Formula  Space group  Case  Theory  Remark  N(E) within ~0.4 eV of EF [states/eV per atom]
Y2TiPt3Al4  P-4m2  neutral Al-on-Pt antisite (8-fold site), 30-atom cell  DFT-PBEsol  -  0.673
Mg-Hf-Pd compound MgHfPd2  P63/mmc  point defect Hf_Mg^{0}, simulation box of 32 atoms  HSE03  -  0.534
TaSn2S3Te2Se  Cm  -  MVS  -  0.301
CeNi2Al3  P6/mmm  -  DFT-PBEsol  -  1.461
AlB2-type ScB2  -  point defect Pb_Sc, 1/8 substitution  LAK  -  0.292
Sc-V-Ni compound Sc2VNi9  P4/mmm  point defect W_V, 1/4 substitution  HSEsol  -  0.250
Mn2RhAuSb2  P-4m2  -  LAK  doubtful  0.336
Ag-Al-Sn compound Ag9Al2Sn  P4/mmm  point defect Sn_Al^{0}, simulation box of 24 atoms  DFT-HSE06  -  0.242